{"compound": "Si32C16O48H32 supercell representing OSG (SiCOH) with one CH2 bridge per three oxygen bridges", "system": "one He atom", "method": "PBE0-D3(BJ) on r²SCAN+rVV10 geometries", "remark": "not checked against measurements; the glass is a bond-switching model", "activation energy for permeation, from the gas phase to the top of the easiest path through the glass (median of 5 cells) [eV]": 0.19, "energy barrier for diffusion along the easiest path through the glass (highest point minus lowest-energy site, median of 5 supercells) [eV]": 0.24}
{"compound": "methyl-terminated OSG (SiCOH) with Me/Si ≈ 0.67 (Si27C18O45H54 cell)", "system": "one Ar atom", "method": "PBE0-D3(BJ) on r²SCAN+rVV10 geometries", "remark": "not checked against measurements; the glass is a bond-switching model; in some cells what the saddle joins is unconfirmed, or the top is approximate, as no saddle converged", "activation energy for permeation, from the gas phase to the top of the easiest path through the glass (median of 5 cells) [eV]": 0.19, "energy barrier for diffusion along the easiest path through the glass (highest point minus lowest-energy site, median of 5 supercells) [eV]": 0.37}